Relaxed structures from a DFT study of these cases:
- Co on Ni's site in NiSi2 (Fm-3m)
- Co on Si's site in NiSi2 (Fm-3m)
- an added Co atom in NiSi2 (Fm-3m)
- Co on Ni's site near Ni on Si's site in NiSi2 (Fm-3m)

They can include metastable forms and reference structures, such as a clean host or a free molecule. Learned potentials proposed many of the starting structures, and made any amorphous part.

A periodic cell (CoNi64Si128, net moment 0.7 μB), relaxed in r2SCAN:
193
Lattice="0 10.7726 10.7726 10.7726 0 10.7726 10.7726 10.7726 0" pbc="T T T"
Ni 8.079 8.079 -0.002
Si 1.303 1.303 1.303
Si 4.083 4.083 1.303
Si 6.738 6.738 1.344
Si 9.421 9.421 1.344
Co 2.693 2.693 2.693
Ni 8.073 5.388 2.693
Ni 5.388 8.073 2.693
Ni 10.771 8.086 2.693
Ni 8.086 10.771 2.693
Si 6.731 4.044 4.044
Si 4.044 6.731 4.044
Si 6.738 6.738 4.042
Si 9.426 6.733 4.041
Si 6.733 9.426 4.041
Si 9.421 9.421 4.042
Si 12.115 9.428 4.044
Si 9.428 12.115 4.044
Si 4.083 1.303 4.083
Si 1.303 4.083 4.083
Si 4.083 4.083 4.083
Si 12.076 12.076 4.083
Ni 8.073 2.693 5.388
Ni 5.408 5.408 5.408
Ni 10.773 5.386 5.386
Ni 2.693 8.073 5.388
Ni 8.079 8.079 5.388
Ni 13.466 8.086 5.388
Ni 5.386 10.773 5.386
Ni 10.751 10.751 5.408
Ni 8.086 13.466 5.388
Ni 13.466 13.466 5.407
Si 6.738 1.344 6.738
Si 4.044 4.044 6.731
Si 6.738 4.042 6.738
Si 9.426 4.041 6.733
Si 1.344 6.738 6.738
Si 4.042 6.738 6.738
Si 6.742 6.742 6.742
Si 9.427 6.732 6.732
Si 12.118 6.733 6.733
Si 4.041 9.426 6.733
Si 6.732 9.427 6.732
Si 9.417 9.417 6.742
Si 12.117 9.421 6.738
Si 14.815 9.421 6.738
Si 6.733 12.118 6.733
Si 9.421 12.117 6.738
Si 12.115 12.115 6.731
Si 14.817 12.115 6.731
Si 9.421 14.815 6.738
Si 12.115 14.817 6.731
Ni 8.079 -0.002 8.079
Ni 5.388 2.693 8.073
Ni 10.771 2.693 8.086
Ni 2.693 5.388 8.073
Ni 8.079 5.388 8.079
Ni 13.466 5.388 8.086
Ni -0.002 8.079 8.079
Ni 5.388 8.079 8.079
Ni 10.771 8.079 8.079
Ni 16.161 8.079 8.079
Ni 2.693 10.771 8.086
Ni 8.079 10.771 8.079
Ni 13.466 10.771 8.073
Ni 5.388 13.466 8.086
Ni 10.771 13.466 8.073
Ni 8.079 16.161 8.079
Si 9.421 1.344 9.421
Si 6.733 4.041 9.426
Si 9.421 4.042 9.421
Si 12.115 4.044 9.428
Si 4.041 6.733 9.426
Si 6.732 6.732 9.427
Si 9.417 6.742 9.417
Si 12.117 6.738 9.421
Si 14.815 6.738 9.421
Si 1.344 9.421 9.421
Si 4.042 9.421 9.421
Si 6.742 9.417 9.417
Si 9.427 9.427 9.427
Si 12.118 9.426 9.426
Si 14.813 9.426 9.426
Si 17.505 9.427 9.427
Si 4.044 12.115 9.428
Si 6.738 12.117 9.421
Si 9.426 12.118 9.426
Si 12.12 12.12 9.425
Si 14.812 12.12 9.425
Si 17.505 12.118 9.426
Si 6.738 14.815 9.421
Si 9.426 14.813 9.426
Si 12.12 14.812 9.425
Si 14.812 14.812 9.425
Si 9.427 17.505 9.427
Si 12.118 17.505 9.426
Ni 8.086 2.693 10.771
Ni 5.386 5.386 10.773
Ni 10.751 5.408 10.751
Ni 2.693 8.086 10.771
Ni 8.079 8.079 10.771
Ni 13.466 8.073 10.771
Ni 5.408 10.751 10.751
Ni 10.773 10.773 10.773
Ni 16.159 10.773 10.773
Ni 8.073 13.466 10.771
Ni 13.466 13.466 10.772
Ni 10.773 16.159 10.773
Si 9.428 4.044 12.115
Si 12.076 4.083 12.076
Si 6.733 6.733 12.118
Si 9.421 6.738 12.117
Si 12.115 6.731 12.115
Si 14.817 6.731 12.115
Si 4.044 9.428 12.115
Si 6.738 9.421 12.117
Si 9.426 9.426 12.118
Si 12.12 9.425 12.12
Si 14.812 9.425 12.12
Si 17.505 9.426 12.118
Si 4.083 12.076 12.076
Si 6.731 12.115 12.115
Si 9.425 12.12 12.12
Si 12.121 12.121 12.121
Si 14.811 12.121 12.121
Si 17.507 12.12 12.12
Si 20.201 12.115 12.115
Si 6.731 14.817 12.115
Si 9.425 14.812 12.12
Si 12.121 14.811 12.121
Si 14.811 14.811 12.121
Si 17.507 14.812 12.12
Si 9.426 17.505 12.118
Si 12.12 17.507 12.12
Si 14.812 17.507 12.12
Si 12.115 20.201 12.115
Ni 8.086 5.388 13.466
Ni 13.466 5.407 13.466
Ni 5.388 8.086 13.466
Ni 10.771 8.073 13.466
Ni 8.073 10.771 13.466
Ni 13.466 10.772 13.466
Ni 5.407 13.466 13.466
Ni 10.772 13.466 13.466
Ni 16.159 13.466 13.466
Ni 21.525 13.466 13.466
Ni 13.466 16.159 13.466
Ni 13.466 21.525 13.466
Si 9.421 6.738 14.815
Si 12.115 6.731 14.817
Si 6.738 9.421 14.815
Si 9.426 9.426 14.813
Si 12.12 9.425 14.812
Si 14.812 9.425 14.812
Si 6.731 12.115 14.817
Si 9.425 12.12 14.812
Si 12.121 12.121 14.811
Si 14.811 12.121 14.811
Si 17.507 12.12 14.812
Si 9.425 14.812 14.812
Si 12.121 14.811 14.811
Si 14.811 14.811 14.811
Si 17.507 14.812 14.812
Si 20.201 14.817 14.817
Si 12.12 17.507 14.812
Si 14.812 17.507 14.812
Si 17.505 17.505 14.813
Si 14.817 20.201 14.817
Ni 8.079 8.079 16.161
Ni 10.773 10.773 16.159
Ni 13.466 13.466 16.159
Ni 16.159 16.159 16.159
Ni 21.523 16.181 16.181
Ni 16.181 21.523 16.181
Si 9.427 9.427 17.505
Si 12.118 9.426 17.505
Si 9.426 12.118 17.505
Si 12.12 12.12 17.507
Si 14.812 12.12 17.507
Si 12.12 14.812 17.507
Si 14.812 14.812 17.507
Si 17.505 14.813 17.505
Si 14.813 17.505 17.505
Si 17.505 17.505 17.505
Si 20.19 17.515 17.515
Si 17.515 20.19 17.515
Si 12.115 12.115 20.201
Si 14.817 14.817 20.201
Si 17.515 17.515 20.19
Si 20.19 20.19 20.19
Ni 13.466 13.466 21.525
Ni 16.181 16.181 21.523
Ni 21.523 21.523 21.523

A periodic cell (CoNi64Si128), relaxed in r2SCAN:
193
Lattice="0 10.7726 10.7726 10.7726 0 10.7726 10.7726 10.7726 0" pbc="T T T"
Si 1.303 1.294 1.294
Si 4.104 4.063 1.324
Si 6.741 6.728 1.345
Si 9.421 9.419 1.344
Ni 2.613 2.693 2.693
Ni 8.085 5.391 2.693
Ni 5.39 8.067 2.693
Ni 10.773 8.085 2.693
Ni 8.084 10.768 2.693
Si 6.731 4.029 4.029
Si 4.045 6.724 4.043
Si 6.741 6.728 4.041
Si 9.43 6.734 4.041
Si 6.733 9.422 4.04
Si 9.421 9.419 4.042
Si 12.117 9.425 4.044
Si 9.425 12.114 4.045
Si 4.104 1.324 4.063
Si 1.303 4.092 4.092
Si 4.104 4.063 4.063
Si 12.075 12.067 4.092
Ni 8.085 2.693 5.391
Ni 5.41 5.405 5.405
Ni 10.776 5.387 5.387
Ni 2.696 8.073 5.388
Ni 8.08 8.077 5.388
Ni 13.469 8.086 5.388
Ni 10.75 10.748 5.411
Ni 5.388 10.771 5.388
Ni 8.084 13.466 5.391
Ni 13.464 13.466 5.406
Si 6.741 1.345 6.728
Si 4.045 4.043 6.724
Si 6.741 4.041 6.728
Si 9.43 4.041 6.734
Si 1.347 6.739 6.739
Si 4.046 6.736 6.736
Si 6.741 6.74 6.74
Si 9.428 6.732 6.732
Si 12.122 6.733 6.733
Si 4.043 9.425 6.734
Si 6.734 9.426 6.733
Si 9.416 9.416 6.743
Si 12.119 9.42 6.739
Si 14.819 9.423 6.736
Si 6.733 12.119 6.736
Si 9.421 12.117 6.74
Si 12.117 12.115 6.734
Si 14.818 12.116 6.724
Si 9.421 14.815 6.74
Si 12.117 14.817 6.734
Ni 5.39 2.693 8.067
Ni 10.773 2.693 8.085
Ni 2.696 5.388 8.073
Ni 8.08 5.388 8.077
Ni 13.469 5.388 8.086
Ni -0.001 8.079 8.079
Ni 5.391 8.079 8.079
Ni 10.772 8.079 8.079
Ni 2.696 10.771 8.086
Ni 8.08 10.771 8.082
Ni 13.469 10.771 8.073
Ni 5.39 13.466 8.092
Ni 10.773 13.466 8.074
Ni 8.08 16.161 8.082
Si 9.421 1.344 9.419
Si 6.733 4.04 9.422
Si 9.421 4.042 9.419
Si 12.117 4.044 9.425
Si 4.043 6.734 9.425
Si 6.734 6.733 9.426
Si 9.416 6.743 9.416
Si 12.119 6.739 9.42
Si 14.819 6.736 9.423
Si 1.347 9.42 9.42
Si 4.046 9.423 9.423
Si 6.741 9.419 9.419
Si 9.428 9.427 9.427
Si 12.122 9.426 9.426
Si 14.815 9.425 9.425
Si 17.507 9.426 9.426
Si 4.045 12.116 9.435
Si 6.741 12.118 9.431
Si 9.43 12.118 9.425
Si 12.122 12.12 9.424
Si 14.815 12.12 9.423
Si 17.506 12.119 9.422
Si 6.741 14.814 9.431
Si 9.43 14.813 9.425
Si 12.122 14.812 9.424
Si 14.815 14.811 9.423
Si 9.428 17.504 9.427
Si 12.122 17.506 9.426
Ni 10.75 5.411 10.748
Ni 8.084 2.693 10.768
Ni 5.388 5.388 10.771
Ni 2.696 8.086 10.771
Ni 8.08 8.082 10.771
Ni 13.469 8.073 10.771
Ni 5.41 10.754 10.754
Ni 10.776 10.772 10.772
Ni 16.161 10.771 10.771
Ni 8.085 13.466 10.768
Ni 13.468 13.466 10.771
Ni 10.776 16.16 10.772
Ni 8.08 18.85 10.771
Si 9.425 4.045 12.114
Si 12.075 4.092 12.067
Si 6.733 6.736 12.119
Si 9.421 6.74 12.117
Si 12.117 6.734 12.115
Si 14.818 6.724 12.116
Si 4.045 9.435 12.116
Si 6.741 9.431 12.118
Si 9.43 9.425 12.118
Si 12.122 9.424 12.12
Si 14.815 9.423 12.12
Si 17.506 9.422 12.119
Si 4.104 12.096 12.096
Si 6.731 12.13 12.13
Si 9.424 12.119 12.119
Si 12.122 12.121 12.121
Si 14.813 12.12 12.12
Si 17.507 12.119 12.119
Si 20.197 12.114 12.114
Si 6.731 14.801 12.13
Si 9.424 14.813 12.119
Si 12.122 14.811 12.121
Si 14.813 14.812 12.12
Si 17.507 14.812 12.119
Si 9.43 17.506 12.118
Si 12.122 17.507 12.12
Si 14.815 17.509 12.12
Si 12.117 20.197 12.115
Ni 8.084 5.391 13.466
Ni 13.464 5.406 13.466
Ni 5.39 8.092 13.466
Ni 10.773 8.074 13.466
Ni 8.085 10.768 13.466
Ni 13.468 10.771 13.466
Co 5.407 13.466 13.466
Ni 10.77 13.466 13.466
Ni 16.161 13.466 13.466
Ni 21.517 13.466 13.466
Ni 13.468 16.161 13.466
Ni 13.464 21.525 13.466
Si 9.421 6.74 14.815
Si 12.117 6.734 14.817
Si 6.741 9.431 14.814
Si 9.43 9.425 14.813
Si 12.122 9.424 14.812
Si 14.815 9.423 14.811
Si 6.731 12.13 14.801
Si 9.424 12.119 14.813
Si 12.122 12.121 14.811
Si 14.813 12.12 14.812
Si 17.507 12.119 14.812
Si 9.424 14.813 14.813
Si 12.122 14.811 14.811
Si 14.813 14.812 14.812
Si 17.507 14.812 14.812
Si 20.197 14.818 14.818
Si 12.122 17.507 14.812
Si 14.815 17.509 14.811
Si 17.506 17.509 14.813
Si 14.818 20.208 14.816
Ni 8.08 8.082 16.161
Ni 10.776 10.772 16.16
Ni 13.468 13.466 16.161
Ni 16.161 16.16 16.16
Ni 21.522 16.184 16.184
Ni 16.183 21.526 16.178
Si 9.428 9.427 17.504
Si 12.122 9.426 17.506
Si 9.43 12.118 17.506
Si 12.122 12.12 17.507
Si 14.815 12.12 17.509
Si 12.122 14.812 17.507
Si 14.815 14.811 17.509
Si 17.506 14.813 17.509
Si 14.815 17.506 17.506
Si 17.507 17.506 17.506
Si 20.189 17.516 17.516
Si 17.514 20.192 17.513
Ni 8.08 10.771 18.85
Ni 16.163 18.852 18.852
Si 12.117 12.115 20.197
Si 14.818 14.816 20.208
Si 17.514 17.513 20.192
Si 20.189 20.188 20.188
Ni 13.464 13.466 21.525
Ni 16.183 16.178 21.526
Ni 21.522 21.52 21.52

A periodic cell (CoNi64Si127), relaxed in r2SCAN:
192
Lattice="0 10.7726 10.7726 10.7726 0 10.7726 10.7726 10.7726 0" pbc="T T T"
Co 1.347 1.347 1.347
Si 4.048 4.048 1.335
Si 6.733 6.733 1.348
Si 9.417 9.417 1.335
Ni 5.365 2.687 2.687
Ni 2.687 5.365 2.687
Ni 8.078 5.388 2.693
Ni 5.388 8.078 2.693
Ni 10.778 8.1 2.687
Ni 8.1 10.778 2.687
Si 12.119 12.119 3.837
Si 4.048 1.335 4.048
Si 1.335 4.048 4.048
Si 4.032 4.032 4.032
Si 6.724 4.035 4.035
Si 4.035 6.724 4.035
Si 6.733 6.733 4.041
Si 9.431 6.741 4.035
Si 6.741 9.431 4.035
Si 9.434 9.434 4.032
Si 12.131 9.417 4.048
Si 9.417 12.131 4.048
Ni 2.687 2.687 5.365
Ni 8.078 2.693 5.388
Ni 5.385 5.385 5.385
Ni 10.773 5.388 5.388
Ni 2.693 8.078 5.388
Ni 8.081 8.081 5.385
Ni 5.388 10.773 5.388
Ni 10.778 10.778 5.365
Si 6.733 1.348 6.733
Si 4.035 4.035 6.724
Si 6.733 4.041 6.733
Si 9.431 4.035 6.741
Si 1.348 6.733 6.733
Si 4.041 6.733 6.733
Si 6.733 6.733 6.733
Si 9.425 6.733 6.733
Si 12.117 6.733 6.733
Si 4.035 9.431 6.741
Si 6.733 9.425 6.733
Si 9.431 9.431 6.724
Si 12.118 9.429 6.719
Si 14.814 9.424 6.732
Si 6.733 12.117 6.733
Si 9.429 12.118 6.719
Si 12.119 12.119 6.691
Si 14.81 12.12 6.719
Si 9.424 14.814 6.732
Si 12.12 14.81 6.719
Ni 5.388 2.693 8.078
Ni 10.778 2.687 8.1
Ni 2.693 5.388 8.078
Ni 8.081 5.385 8.081
Ni 5.385 8.081 8.081
Ni 10.773 8.078 8.078
Ni 2.687 10.778 8.1
Ni 8.078 10.773 8.078
Ni 13.466 10.773 8.07
Ni 10.773 13.466 8.07
Si 9.417 1.335 9.417
Si 6.741 4.035 9.431
Si 9.434 4.032 9.434
Si 12.131 4.048 9.417
Si 4.035 6.741 9.431
Si 6.733 6.733 9.425
Si 9.431 6.724 9.431
Si 12.118 6.719 9.429
Si 14.814 6.732 9.424
Si 1.335 9.417 9.417
Si 4.032 9.434 9.434
Si 6.724 9.431 9.431
Si 9.424 9.424 9.424
Si 12.121 9.424 9.424
Si 14.81 9.428 9.428
Si 17.506 9.424 9.424
Si 4.048 12.131 9.417
Si 6.719 12.118 9.429
Si 9.424 12.121 9.424
Si 12.119 12.119 9.413
Si 14.814 12.117 9.424
Si 17.52 12.12 9.429
Si 6.732 14.814 9.424
Si 9.428 14.81 9.428
Si 12.117 14.814 9.424
Si 14.814 14.814 9.424
Si 9.424 17.506 9.424
Si 12.12 17.52 9.429
Ni 8.1 2.687 10.778
Ni 5.388 5.388 10.773
Ni 10.778 5.365 10.778
Ni 2.687 8.1 10.778
Ni 8.078 8.078 10.773
Ni 13.466 8.07 10.773
Ni 5.365 10.778 10.778
Ni 10.772 10.772 10.772
Ni 16.168 10.773 10.773
Ni 8.07 13.466 10.773
Ni 13.466 13.466 10.772
Ni 10.773 16.168 10.773
Si 12.119 3.837 12.119
Si 9.417 4.048 12.131
Si 6.733 6.733 12.117
Si 9.429 6.719 12.118
Si 12.119 6.691 12.119
Si 14.81 6.719 12.12
Si 4.048 9.417 12.131
Si 6.719 9.429 12.118
Si 9.424 9.424 12.121
Si 12.119 9.413 12.119
Si 14.814 9.424 12.117
Si 17.52 9.429 12.12
Si 3.837 12.119 12.119
Si 6.691 12.119 12.119
Si 9.413 12.119 12.119
Si 12.119 12.119 12.119
Si 14.825 12.119 12.119
Si 17.548 12.119 12.119
Si 20.401 12.119 12.119
Si 6.719 14.81 12.12
Si 9.424 14.814 12.117
Si 12.119 14.825 12.119
Si 14.814 14.814 12.121
Si 17.52 14.81 12.118
Si 9.429 17.52 12.12
Si 12.119 17.548 12.119
Si 14.81 17.52 12.118
Si 12.119 20.401 12.119
Ni 10.773 8.07 13.466
Ni 8.07 10.773 13.466
Ni 13.466 10.772 13.466
Ni 10.772 13.466 13.466
Ni 16.168 13.466 13.466
Ni 13.466 16.168 13.466
Ni 18.834 16.177 13.471
Ni 16.177 18.834 13.471
Ni 21.438 13.573 13.573
Ni 13.573 21.438 13.573
Si 9.424 6.732 14.814
Si 12.12 6.719 14.81
Si 6.732 9.424 14.814
Si 9.428 9.428 14.81
Si 12.117 9.424 14.814
Si 14.814 9.424 14.814
Si 6.719 12.12 14.81
Si 9.424 12.117 14.814
Si 12.119 12.119 14.825
Si 14.814 12.121 14.814
Si 17.52 12.118 14.81
Si 9.424 14.814 14.814
Si 12.121 14.814 14.814
Si 14.81 14.81 14.81
Si 17.506 14.814 14.814
Si 12.118 17.52 14.81
Si 14.814 17.506 14.814
Si 17.506 17.506 14.816
Si 20.16 14.851 14.851
Si 14.851 20.16 14.851
Ni 10.773 10.773 16.168
Ni 13.466 13.466 16.168
Ni 18.834 13.471 16.177
Ni 16.16 16.16 16.16
Ni 21.541 16.177 16.177
Ni 13.471 18.834 16.177
Ni 18.851 18.851 16.16
Ni 16.177 21.541 16.177
Si 9.424 9.424 17.506
Si 12.12 9.429 17.52
Si 9.429 12.12 17.52
Si 12.119 12.119 17.548
Si 14.81 12.118 17.52
Si 12.118 14.81 17.52
Si 14.814 14.814 17.506
Si 17.506 14.816 17.506
Si 14.816 17.506 17.506
Si 17.506 17.506 17.506
Si 20.195 17.506 17.506
Si 17.506 20.195 17.506
Ni 16.177 13.471 18.834
Ni 13.471 16.177 18.834
Ni 21.541 18.834 18.834
Ni 18.834 21.541 18.834
Ni 18.851 16.16 18.851
Ni 16.16 18.851 18.851
Si 14.851 14.851 20.16
Si 17.506 17.506 20.195
Si 20.16 20.16 20.16
Si 12.119 12.119 20.401
Ni 13.573 13.573 21.438
Ni 21.438 21.438 21.438
Ni 16.177 16.177 21.541
Ni 18.834 18.834 21.541

A periodic cell (CoNi64Si127), relaxed in r2SCAN:
192
Lattice="0 10.7726 10.7726 10.7726 0 10.7726 10.7726 10.7726 0" pbc="T T T"
Si 4.044 4.044 1.332
Si 6.732 6.732 1.348
Si 9.434 9.434 1.32
Ni 1.372 1.372 1.372
Ni 5.366 2.687 2.687
Ni 2.687 5.366 2.687
Ni 8.078 5.387 2.693
Ni 5.387 8.078 2.693
Ni 10.775 8.092 2.694
Ni 8.092 10.775 2.694
Si 12.12 12.12 3.87
Si 4.044 1.332 4.044
Si 1.332 4.044 4.044
Si 4.032 4.032 4.032
Si 6.724 4.034 4.034
Si 4.034 6.724 4.034
Si 6.733 6.733 4.04
Si 9.429 6.738 4.036
Si 6.738 9.429 4.036
Si 9.433 9.433 4.025
Si 12.127 9.418 4.04
Si 9.418 12.127 4.04
Ni 2.687 2.687 5.366
Ni 8.078 2.693 5.387
Ni 5.384 5.384 5.384
Ni 10.773 5.387 5.387
Ni 2.693 8.078 5.387
Ni 8.081 8.081 5.384
Ni 5.387 10.773 5.387
Ni 10.776 10.776 5.366
Si 6.732 1.348 6.732
Si 4.034 4.034 6.724
Si 6.733 4.04 6.733
Si 9.429 4.036 6.738
Si 1.348 6.732 6.732
Si 4.04 6.733 6.733
Si 6.732 6.732 6.732
Si 9.425 6.732 6.732
Si 12.117 6.732 6.732
Si 4.036 9.429 6.738
Si 6.732 9.425 6.732
Si 9.43 9.43 6.725
Si 12.117 9.429 6.72
Si 14.814 9.424 6.731
Si 6.732 12.117 6.732
Si 9.429 12.117 6.72
Si 12.118 12.118 6.694
Si 14.81 12.12 6.72
Si 9.424 14.814 6.731
Si 12.12 14.81 6.72
Ni 5.387 2.693 8.078
Ni 10.775 2.694 8.092
Ni 2.693 5.387 8.078
Ni 8.081 5.384 8.081
Ni 5.384 8.081 8.081
Ni 10.773 8.078 8.078
Ni 2.694 10.775 8.092
Ni 8.078 10.773 8.078
Ni 13.466 10.773 8.071
Ni 10.773 13.466 8.071
Si 9.434 1.32 9.434
Si 6.738 4.036 9.429
Si 9.433 4.025 9.433
Si 12.127 4.04 9.418
Si 4.036 6.738 9.429
Si 6.732 6.732 9.425
Si 9.43 6.725 9.43
Si 12.117 6.72 9.429
Si 14.814 6.731 9.424
Si 1.32 9.434 9.434
Si 4.025 9.433 9.433
Si 6.725 9.43 9.43
Si 9.423 9.423 9.423
Si 12.121 9.424 9.424
Si 14.813 9.428 9.428
Si 17.516 9.424 9.424
Si 4.04 12.127 9.418
Si 6.72 12.117 9.429
Si 9.424 12.121 9.424
Si 12.119 12.119 9.415
Si 14.816 12.117 9.425
Si 17.525 12.121 9.428
Si 6.731 14.814 9.424
Si 9.428 14.813 9.428
Si 12.117 14.816 9.425
Si 14.814 14.814 9.424
Si 9.424 17.516 9.424
Si 12.121 17.525 9.428
Ni 8.092 2.694 10.775
Ni 5.387 5.387 10.773
Ni 10.776 5.366 10.776
Ni 2.694 8.092 10.775
Ni 8.078 8.078 10.773
Ni 13.466 8.071 10.773
Ni 5.366 10.776 10.776
Ni 10.772 10.772 10.772
Ni 16.172 10.772 10.772
Ni 8.071 13.466 10.773
Ni 13.466 13.466 10.772
Ni 10.772 16.172 10.772
Si 12.12 3.87 12.12
Si 9.418 4.04 12.127
Si 6.732 6.732 12.117
Si 9.429 6.72 12.117
Si 12.118 6.694 12.118
Si 14.81 6.72 12.12
Si 4.04 9.418 12.127
Si 6.72 9.429 12.117
Si 9.424 9.424 12.121
Si 12.119 9.415 12.119
Si 14.816 9.425 12.117
Si 17.525 9.428 12.121
Si 3.87 12.12 12.12
Si 6.694 12.118 12.118
Si 9.415 12.119 12.119
Si 12.119 12.119 12.119
Si 14.825 12.118 12.118
Si 17.551 12.119 12.119
Si 20.373 12.104 12.104
Si 6.72 14.81 12.12
Si 9.425 14.816 12.117
Si 12.118 14.825 12.118
Si 14.814 14.814 12.12
Si 17.517 14.81 12.117
Si 9.428 17.525 12.121
Si 14.81 17.517 12.117
Si 12.119 17.551 12.119
Si 12.104 20.373 12.104
Ni 10.773 8.071 13.466
Ni 8.071 10.773 13.466
Ni 13.466 10.772 13.466
Ni 10.772 13.466 13.466
Ni 16.168 13.465 13.465
Ni 13.465 16.168 13.465
Ni 18.836 16.174 13.469
Ni 16.174 18.836 13.469
Ni 21.441 13.559 13.559
Ni 13.559 21.441 13.559
Si 9.424 6.731 14.814
Si 12.12 6.72 14.81
Si 6.731 9.424 14.814
Si 9.428 9.428 14.813
Si 12.117 9.425 14.816
Si 14.814 9.424 14.814
Si 6.72 12.12 14.81
Si 9.425 12.117 14.816
Si 12.118 12.118 14.825
Si 14.814 12.12 14.814
Si 17.517 12.117 14.81
Si 9.424 14.814 14.814
Si 12.12 14.814 14.814
Si 14.81 14.81 14.81
Si 17.507 14.813 14.813
Si 20.163 14.846 14.846
Si 12.117 17.517 14.81
Si 14.813 17.507 14.813
Si 17.506 17.506 14.816
Si 14.846 20.163 14.846
Ni 10.772 10.772 16.172
Ni 13.465 13.465 16.168
Ni 18.836 13.469 16.174
Ni 16.16 16.16 16.16
Ni 21.541 16.173 16.173
Ni 13.469 18.836 16.174
Ni 18.852 18.852 16.162
Ni 16.173 21.541 16.173
Si 9.424 9.424 17.516
Si 12.121 9.428 17.525
Si 9.428 12.121 17.525
Si 14.81 12.117 17.517
Si 12.117 14.81 17.517
Si 14.813 14.813 17.507
Si 17.506 14.816 17.506
Si 14.816 17.506 17.506
Si 17.506 17.506 17.506
Si 20.197 17.505 17.505
Si 17.505 20.197 17.505
Si 12.119 12.119 17.551
Ni 16.174 13.469 18.836
Ni 13.469 16.174 18.836
Ni 21.543 18.834 18.834
Ni 18.834 21.543 18.834
Ni 18.852 16.162 18.852
Ni 16.162 18.852 18.852
Si 14.846 14.846 20.163
Si 17.505 17.505 20.197
Si 20.181 20.181 20.181
Si 12.104 12.104 20.373
Ni 13.559 13.559 21.441
Ni 16.173 16.173 21.541
Ni 18.834 18.834 21.543
Co 21.453 21.453 21.453
